DFT results

r²SCAN+rVV10 run on free-standing (110) slab of tetragonal (P42/nmc) HfO2 with 4 cation layers, lattice allowed to relax in the film plane, symmetry kept fixed, areas evaluated as cut, nothing adsorbed, axes of the 3.6 × 3.6 × 5.2 Å cell (remark: this method missed its lab check; keeps its phase only while its symmetry is held) finished: surface relaxation of the metal-layer spacing d_1,2 compared with the bulk crystal (first layer outermost, mean of both surfaces) = 3.7 %, surface relaxation of the metal-layer spacing d_2,3 compared with the bulk crystal (first layer outermost, mean of both surfaces) = 1.8 %
r²SCAN+rVV10 run on unsupported (010) nanosheet comprising 6 cationic layers of orthorhombic Pca21-ZrO2, polar c axis, bare surfaces (remark: this method missed its lab check) finished: surface relaxation of the metal-layer spacing d_1,2 compared with the bulk crystal (first layer outermost, mean of both surfaces) = -3.5 %, surface relaxation of the metal-layer spacing d_2,3 compared with the bulk crystal (first layer outermost, mean of both surfaces) = 0.4 %, surface relaxation of the metal-layer spacing d_3,4 compared with the bulk crystal (first layer outermost, mean of both surfaces) = -0.8 %
r²SCAN+rVV10 run on unsupported (111) nanosheet comprising 5 cationic layers of orthorhombic Pca21-Hf0.5Zr0.5O2, polarization along c, alternating Hf and Zr planes, 4 O per 45 Å² cell on each surface replaced by 2 F each (remark: not checked against measurements) finished: deviation of the cation interplanar spacing d_1,2 from its bulk value (planes indexed from the surface with positive polarization charge) = 4.8 %, deviation of the cation interplanar spacing d_2,3 from its bulk value (planes indexed from the surface with positive polarization charge) = 0.1 %, deviation of the cation interplanar spacing d_3,4 from its bulk value (planes indexed from the surface with positive polarization charge) = 0.7 %, deviation of the cation interplanar spacing d_4,5 from its bulk value (planes indexed from the surface with positive polarization charge) = 9.9 %